Computed values

| formula | space group | system | method | net magnetic moment μ [μ_B/atom] |
|---|---|---|---|---|
| MnRuRhGa | R3m, rhombohedral | at 12 GPa | PBEsol | 0.00 |
| FeCo15Ni4 | P4/mmm | at 7.5 GPa | r²SCAN | 1.62 |
| Hf2Mn4Al3 | P-3m1, trigonal | on the lattice of Ti2Mn4Al3 | LDA | 0.33 |
| MnCO3 (manganese(II) carbonate) | P2/c, monoclinic | spins up-up-down | PBEsol | 0.33 |
| Co4Pd4PtNi4 | I4/m, tetragonal | - | BEEF-vdW | 0.90 |
| PtCoNi2Al4 | Amm2 | - | PBEsol | 0.05 |
| K2VCl5Br | I4mm, tetragonal | - | HSE06 | 0.11 |
| CoNi4 | R-3m, rhombohedral | - | PBEsol | 0.83 |
| CuP2MoSe6 | C2/m, monoclinic | - | optPBE-vdW | 0.04 |
| ordered Hf0.5Ti0.5MoO4 | P2/m, monoclinic | - | LDA | 0.32 |
| TiCr2AlC2 (chromium titanium aluminum carbide) | P6_3/mmc, hexagonal | +1% uniaxial strain along [0001] | HSE06 | 0.74 |
| PdNi2In | P4/mmm | +1% biaxial strain in the (001) plane | r²SCAN | 0.20 |